Calculated properties

[HSE06@PBE] Ag1 Na1 O8 Re2 in I-4, no. 82: calculated VBM–CBM gap = 4.08 eV
[DFT (LDA)] ThCo2As2 in P4/nmm, (100) surface, 8.3 Å film: net magnetization = 0.06 μB/atom
[optB88-vdW] Sc3InN4 in R-3m, (11-20) surface, 8.1 Å film (remark: doubtful: it includes the strain energy of another functional's geometry): E_surf = 2.63 J m-2
[DFT-HSE06] cubic AlSb, (110) face, 17.6 Å thin film: calculated VBM–CBM gap = 1.29 eV; vs experiment: bulk AlSb (sphalerite, F-43m): band gap = 1.58 eV (300 K, indirect)
[DFT (LDA)] Bi1 Ga1 Ir1 Ni1 in Pmn21, no. 31, (100) face, 7.8 Å thin film (remark: doubtful: it includes the strain energy of another functional's geometry): E_surf = 1.19 J m-2
[DFT-PBEsol] Cu2ZnGeTe4 in I-4, Co substituting for Cu (site 1 of 2), under +0.8% of biaxial strain in the (001) plane, 12.5% Co (remark: doubtful: the moment doesn't fit the electron count, so bands are partly filled on this k-mesh): total magnetic moment per cell = 1.604 μ_B, largest local magnetic moment (spin contribution) = 1.293 μ_B
[PET-MAD-S 1.6 (machine-learned potential)] NbW3S5Se3 in Cm, neutral S-on-Se antisite (next to 3 W), 24-atom cell, from the pure elements (remark: doubtful: it includes the strain energy of another functional's geometry): energy of formation = -0.52 eV
[SevenNet-l3i5 (machine-learned potential)] O4 Ti1 V1 in I-4m2, no. 119, (100) face, 3.7 Å thin film: E_surf = 0.45 J m-2
[DFT-PBE] C1 Mo2 N4 Si1 Ta4 in Imm2, no. 44: E_form = -0.49 eV per atom
[DFT (LDA)] GeSiN2O in Cc, (010) surface, 5.6 Å film: calculated lowest direct band-gap energy E_dir = 2.080 eV
[DFT-PBEsol] Hf1 N3 Ti2 in I4/mmm, no. 139, (110) face, 4.3 Å thin film: average nearest-neighbor distance ⟨dNN⟩ = 2.076 Å, height difference between the highest and lowest nuclei in the film = 2.277 Å, shortest interatomic distance d_min = 2.061 Å
[PBE+D3(BJ)] Hf1 S2 Se2 Ti1 in Pm, no. 6 (remark: doubtful): mean density of states in a window of roughly ±0.2 eV centred on EF = 0.127 states/eV per atom